DFT results

bare m-HfO2(001) surface, ordered monolayer of the sulfonic acid C4H10O3S (R-SO3H → RSO3* + H*, R = butyl, H* on a surface anion), 3.79 molecules per nm², 1 per cell by r2SCAN+rVV10 on rev-vdW-DF2 geometries (remark: not checked against measurements) -> reaction energy per molecule (from the uncoated surface and the gas, negative if favourable) -3.43 eV
bare Mo(110), ordered monolayer of the phosphonic acid C8H19O3P (R-PO(OH)2 → RPO3* + H2, R = octyl), 3.58 molecules per nm², 1 per cell by BEEF-vdW on rev-vdW-DF2 geometries (remark: not checked against measurements) -> reaction energy per molecule (from the uncoated surface and the gas, negative if favourable) -3.47 eV, work function of the uncoated surface 4.79 eV